rev-vdW-DF2 predicts that a single Co adatom on graphene under 3% of biaxial tension (remark: the same calculation in r2SCAN+rVV10 missed its lab check on metal adatoms) has an adsorption energy from the free atom (negative if bound) of -1.502 eV. HSE06+D3(BJ)//r2SCAN+rVV10 predicts that Ag/Si(100)-p(2×2) (single adatom, clean surface with buckled dimers) (remark: the same calculation in r2SCAN+rVV10 missed its lab check on metal adatoms; D3's coefficients switch near this geometry) has an adsorption energy from the free atom (negative if bound) of -2.548 eV. r2SCAN+rVV10 predicts that a lone Co adatom on 3% biaxially compressed Mo(110) (remark: this method missed its lab check on metal adatoms; functionals disagree on its spin) has an adsorption energy from the free atom (negative if bound) of -4.200 eV. HSE06+D3(BJ)//r2SCAN+rVV10 gives a single Rh adatom on monolayer h-BN (remark: the same calculation in r2SCAN+rVV10 missed its lab check on metal adatoms) an adsorption energy from the free atom (negative if bound) of -0.890 eV.